Calculated properties

Formula; Method; Remark; Result
a-B-N-H (47 at.% N and 6 at.% H, balance B, ρ = 2.280 g/cm³); r²SCAN with HSE06's shift; "a learned potential made the glass; this method failed a lab check: refractive index"; refractive index at a wavelength of 633 nm 2.036
a-Zn0.52Si0.3Ga0.12Al0.06O1.39; r²SCAN+rVV10; a learned potential made the glass; "mass density 4.173 g/cm3; Young's modulus E 87.8 GPa; ⟨CN_cation⟩ 4.15; average bond length 1.855 Å; E_form -2.26 eV atom⁻¹"
a-Zr0.72Ti0.28O2; r²SCAN with HSE06's shift; a learned potential made the glass; "calculated optical band gap E_g from the Tauc plot 4.35 eV; refractive index at a wavelength of 633 nm 2.259"
a-Ge0.17As0.2Se0.63; DFT (r2SCAN); a learned potential made the glass; static relative permittivity ε_r 9.35
amorphous Si56Al23B21 oxynitride with 36% N; r²SCAN with HSE06's shift; a learned potential made the glass; "calculated optical band gap E_g from the Tauc plot 5.36 eV; refractive index at a wavelength of 633 nm 1.713"
a-Ag0.05Sb0.45Se0.5; r²SCAN+rVV10; a learned potential made the glass; "mass density 5.500 g/cm3; Young's modulus E 21.7 GPa; ⟨CN⟩ 2.83; average bond length 2.697 Å; E_form -0.126 eV atom⁻¹"
a-Al0.37Zn0.25Si0.24B0.14O1.495; r²SCAN with HSE06's shift; a learned potential made the glass; "calculated optical band gap E_g from the Tauc plot 4.81 eV; refractive index at a wavelength of 633 nm 1.655"
amorphous B40Si40Al20 oxide; DFT (r2SCAN); a learned potential made the glass; static relative permittivity ε_r 3.92
a-B0.5Al0.29Y0.21O1.5; r²SCAN+rVV10; a learned potential made the glass; "mass density 3.217 g/cm3; Young's modulus E 90.5 GPa; ⟨CN_cation⟩ 4.39; average bond length 1.832 Å; E_form -3.04 eV atom⁻¹"
amorphous Sb30In10Se50Te10; r²SCAN+rVV10; a learned potential made the glass; "mass density 5.376 g/cm3; Young's modulus E 20.8 GPa; ⟨CN⟩ 2.86; average bond length 2.704 Å; E_form -0.250 eV atom⁻¹"
a-Ge0.29As0.41Te0.3; r²SCAN with HSE06's shift; "a learned potential made the glass; this method failed a lab check: Tauc gap, between like materials"; calculated optical band gap E_g from the Tauc plot 0.549 eV
a-Si0.115As0.24Se0.368S0.277; r²SCAN+D3; a learned potential made the glass; E_form -0.213 eV atom⁻¹